Simulation summary

Compound	Symmetry	Functional	Result
cesium rubidium iodide (Cs5RbI6)	C2/m, #12	r²SCAN+rVV10	distance between the nearest rubidium and iodine atoms 3.71 Å; distance between the nearest cesium and iodine atoms 3.81 Å
intermetallic La2Pt4Ga5	Fmmm, #69	r²SCAN	computed VBM–CBM gap 0.00 eV